DFT results

Q: What does a study of an altermagnet's splitting in HSE06 (with r2SCAN's k-mesh correction) give for VCu₂RbO₅ in #99?
A: The mean altermagnetic spin-splitting energy calculated with the HSE06 hybrid functional is 0.150 eV.

Task: estimate the DFT (PBE) result for ReON in #160.
Answer: volume 13.1 Å3/atom

Q: What does r2SCAN+U give for trirutile nickel tantalate?
A: The maximum spin polarization of the current over all directions is 0.0 %, the largest altermagnetic band splitting is 0.00 eV, the average altermagnetic (AM) splitting of opposite-spin bands is 0.000 eV and the altermagnetic (AM) stabilisation energy ΔE = min(E_non-AM) − min(EAM) is -4.0 meV per magnetic atom.

Experimentally, VF3 (R-3c) has a cohesive energy of 5.09 eV per atom (heats of formation). Experimentally, VF3 (hexagonal, R-3c) has a density of 3.363 g/cm³.
Q: What does r2SCAN meta-GGA give for VF₃ (vanadium(III) fluoride) in #14?
A: The ρ is 3.62 g/cc, the energy above the convex hull of competing phases is 42 meV/atom and the cohesive energy is 5.07 eV per atom.

Q: What does r2SCAN meta-GGA give for TcI₂Cl₂ in #13?
A: The ρ is 4.26 g/cc, the energy above the convex hull of competing phases is 3 meV/atom and the cohesive energy is 2.88 eV per atom.

Task: estimate the r2SCAN+rVV10 result for HfCe₂O₆ in #139.
Answer: net spin moment 0.00 μ_B/atom

Q: What does DFT (PBE) give for Co5Pt13Sn2 in Cmmm?
A: The ρ is 16.81 g/cc, the energy above the convex hull of competing phases is 59 meV/atom, the cohesive energy is 5.31 eV per atom and the Fermi-level density of states is 1.01 per eV per atom.

Task: estimate the HSEsol result for Mg₂Cu₂Se₂S in #160.
Answer: calculated energy gap 2.12 eV

Q: What does r2SCAN+U give for FeOHF₂ in #98?
A: The volume is 14.4 Å3/atom.

Task: estimate the r2SCAN meta-GGA result for GaVRu₂ in #166 (ISPIN = 1).
Answer: ρ 9.99 g/cc and cohesive energy 5.49 eV per atom

Task: estimate the r2SCAN meta-GGA result for BaPdSn2Sb in I4mm.
Answer: ρ 7.26 g/cc, energy above the convex hull of competing phases 1 meV/atom, cohesive energy 3.75 eV per atom and Fermi-level density of states 0.20 per eV per atom

Task: estimate the r2SCAN meta-GGA result for NiPdPtGe in Fmmm.
Answer: enthalpy of formation -0.33 eV per atom

Q: What does DFT (PBE) give for KLuHf2O6 in Pmn21?
A: The enthalpy of formation is -3.17 eV per atom.

Task: estimate the r2SCAN meta-GGA result for FeGd₆Te₂ in #189.
Answer: ρ 8.30 g/cc, energy above the convex hull of competing phases 11 meV/atom, cohesive energy 4.40 eV per atom and Fermi-level density of states 0.61 per eV per atom

Q: What does r2SCAN meta-GGA give for AlSc₂ in #140?
A: The net spin moment is 0.42 μ_B/atom.

Q: What does r2SCAN+U give for TiMnF₅ in #15?
A: The largest site-resolved magnetic moment is 4.18 Bohr magnetons, the μ_0M_s is 0.00 T and the magnetic energy difference ΔE = E_other − EFM (lowest-energy other order) is -7 meV per magnetic atom.